PtCu3Al3 [R3m] by r2SCAN+SOC => density of states within about 0.2 eV of the Fermi energy 0.322 states/eV per atom
LaCr₁₂ [I4/mmm, #139] by PET-OMat-S (machine-learned potential) => atomic volume 13.4 Å^3/atom
Hf₂VPb [P4/mmm, #123] by HSE06 hybrid DFT => computed bandgap 0.00 eV
Pb2MgGeS4 [Pmm2] by r2SCAN meta-GGA => computed bandgap 0.30 eV